Task: estimate the DFT (r2SCAN) result for S segregated at the Σ9 (221)[1-10] symmetric tilt grain boundary in fcc Ag (Ag-site substitution at the loosest site, GB area per solute 0.76 nm²) (remark: this method missed its lab check).
Answer: energy of the segregated solute minus that of the solute on a substitutional site in bulk Ag -0.29 eV